{"formula": "Ba₃FeO₉Sn₂", "sg": "P3̄m1", "case": "Oᵢ⁰ center, 30 atoms per supercell", "xc": "HSE03", "remark": "doubtful: the cells may differ in a second way, such as a distortion that only some of them made, so their differences needn't come from the stated change", "highest spin moment of any atom [μB]": 3.497}
{"formula": "alpha-beryllia", "case": "P_O center, substitution level 1/36", "xc": "TASK", "total magnetic moment per cell [μB]": 1.005, "highest spin moment of any atom [μB]": 0.360}
{"formula": "AgAsO3", "sg": "R-3", "case": "Li substituting for Ag, 1 in 8", "xc": "DFT (LDA)", "remark": "doubtful: it includes the strain energy of another functional's geometry", "substitutional energy [eV]": -3.53}
{"formula": "Ag₂BaS₃SeSn", "sg": "P1", "case": "Cu_Ag center (site 2 of 2), substitution level 1/8", "xc": "DFT-HSE06", "substitutional energy [eV]": -0.12}
{"formula": "CaCuSb", "sg": "P6₃/mmc", "case": "v_Sb⁰ center, 24 atoms per supercell", "xc": "MVS", "density of electronic states g(E) within roughly 0.4 eV on either side of the Fermi level [states/eV per atom]": 0.174}
{"formula": "alpha-C₂SiTi₃", "case": "Zn_Ti center (6-fold site), substitution level 1/24", "xc": "DFT-PBEsol", "substitutional energy [eV]": 5.36}
{"formula": "Sn2GeSi", "sg": "Cm", "case": "neutral Ge-on-Si antisite (site 1 of 3), 24-atom cell, from the pure elements", "xc": "DFT-r2SCAN", "E_f [eV]": -0.17}
{"formula": "F₅Rb₂Ti", "sg": "Immm", "case": "(010) surface plane, slab thickness = 9.5 Å", "xc": "DFT (LDA)", "density of electronic states g(E) within roughly 0.2 eV on either side of the Fermi level [states/eV per atom]": 0.522, "spin polarization ratio near the Fermi energy [%]": 91.85, "highest spin moment of any atom [μB]": 1.092}
{"formula": "Nb2WTiSi4", "sg": "Pmm2", "case": "Mo substituting for W, 1 in 4", "xc": "DFT-r2SCAN", "substitutional energy [eV]": -0.38}
{"formula": "GeS₂Se₄Sn₂", "case": "Bi_Sn center in a sheet, dopant: Bi, 25%", "xc": "DFT-r2SCAN", "remark": "doubtful", "total magnetic moment per cell [μB]": 0.333, "highest spin moment of any atom [μB]": 0.049}
{"formula": "As₃Sb₃Sc₁₀", "sg": "P6̄2m", "case": "Sc_As⁰ center, 32 atoms per supercell, pure elements as reference", "xc": "DFT-HSE06", "remark": "doubtful: it includes the strain energy of another functional's geometry", "E_f [eV]": 4.03}
{"formula": "HfPdSb", "sg": "Pnma", "case": "(010) surface, 6.5 Å film", "xc": "PET-MAD-S 1.6 (machine-learned potential)", "surface energy [J m⁻²]": 1.18}
{"formula": "CsH₃O₆P₂", "sg": "P1̄", "case": "Si_P center (site 2 of 2), substitution level 1/4", "xc": "DFT-r2SCAN", "total magnetic moment per cell [μB]": 1, "highest spin moment of any atom [μB]": 0.116}
{"formula": "Al₅As₃InP₂Sb", "sg": "Pmm2", "xc": "DFT-PBEsol", "direction-averaged hole mass m_h (harmonic mean) [m0]": 0.282, "arithmetic mean of the Voigt and Reuss shear moduli [GPa]": 36.81, "isotropic Young's modulus in the Voigt–Reuss–Hill (VRH) scheme [GPa]": 93.93, "highest Γ-point phonon frequency of the simulation cell [cm^-1]": 424.7, "In₆P₂As₃Sb–Al₆P₂As₃Sb mixing energy (Pmm2 endmembers as reference) [meV atom⁻¹]": 9.661, "ν_VRH": 0.276}
{"formula": "Al₂LaY", "sg": "Fm3̄m", "case": "Y_La⁰ center, 32 atoms per supercell, pure elements as reference", "xc": "DFT-HSE06", "remark": "doubtful: it includes the strain energy of another functional's geometry", "E_f [eV]": 0.06}
{"formula": "F₅NaORb₂Zr", "sg": "I4mm", "case": "(100) surface plane, slab thickness = 12.3 Å", "xc": "DFT-HSE06", "EA [eV]": 1.49}
{"formula": "Ga₅O₈Zn", "sg": "I4̄m2", "xc": "DFT-HSE06", "density of electronic states g(E) within roughly 0.4 eV on either side of the Fermi level [states/eV per atom]": 0.071}
{"formula": "Cu₂InMg", "sg": "Fm3̄m", "xc": "DFT (LDA)", "calculated band-gap energy [eV]": 0.00}
{"formula": "Al₂Ru", "sg": "Fddd", "case": "Co_Al center, substitution level 1/16", "xc": "HSEsol", "remark": "doubtful: the moment doesn't fit the electron count, so bands are partly filled on this k-mesh", "total magnetic moment per cell [μB]": 2.25, "highest spin moment of any atom [μB]": 2.283}
{"formula": "beta-AuTi₃", "sg": "Pm3̄n", "case": "Na_Au center, substitution level 1/8", "xc": "DFT-r2SCAN", "lattice parameter a [angstrom]": 5.112, "avg. dopant–NN distance (12 neighbors) [angstrom]": 2.951, "lattice volume change on a per-atom basis [%]": 1.681}
{"formula": "TiVS4", "sg": "I41md", "xc": "DFT-PBEsol", "formation energy from the elements [eV atom⁻¹]": -1.04}
{"formula": "Si3C", "sg": "P-6m2", "case": "O substituting for C, 1 in 8", "xc": "DFT-PBEsol", "substitutional energy [eV]": -1.92}
{"formula": "CaIrMg₂", "sg": "Cmcm", "case": "(001) surface plane, slab thickness = 12.0 Å", "xc": "DFT-PBEsol", "calculated band-gap energy [eV]": 0.00}
{"formula": "Br₅Cs₂MoO", "sg": "I4mm", "case": "(100) surface plane, slab thickness = 7.5 Å", "xc": "r2SCAN+D3(BJ)", "valence band maximum below the vacuum level [eV]": 6.00}
{"formula": "rocksaline MgMoN₂", "xc": "r2SCAN50", "calculated largest gap near E_F [eV]": 3.523, "calculated E_LUMO − E_HOMO [eV]": 3.523}
{"formula": "CeOs₂Si₂", "sg": "I4/mmm", "case": "(100) surface plane, slab thickness = 6.2 Å", "xc": "DFT-PBEsol", "calculated band-gap energy [eV]": 0.00}
{"formula": "V4Cr5", "sg": "I4/mmm", "case": "(110) surface, 18.3 Å film", "xc": "mBEEF", "work function φ [eV]": 4.81}
{"formula": "cubic antiperovskite Ca₃GeO", "case": "Ba_Ca center, substitution level 1/21", "xc": "AM05", "remark": "doubtful: the k-points may have missed a band edge, or a crossing of bands", "calculated E_LUMO − E_HOMO [eV]": 0.067}
{"formula": "Zr4TaC4", "sg": "I4/m", "case": "(100) surface, 7.3 Å film", "xc": "DFT-PBEsol", "surface energy [J m⁻²]": 2.47}
{"formula": "ScPdAuAg", "sg": "I-4m2", "case": "neutral H interstitial, 32-atom cell", "xc": "DFT-PBEsol", "density of electronic states g(E) within roughly 0.4 eV on either side of the Fermi level [states/eV per atom]": 0.338}
{"formula": "Be₃Te₄Zn", "sg": "P4̄3m", "case": "S_Te center, substitution level 1/32", "xc": "DFT-HSE06", "substitutional energy [eV]": -0.64}
{"formula": "Y2CuZnAs2O2", "sg": "P-4m2", "case": "Ag substituting for Zn, 1 in 4", "xc": "DFT-HSE06", "remark": "doubtful", "substitutional energy [eV]": 1.15}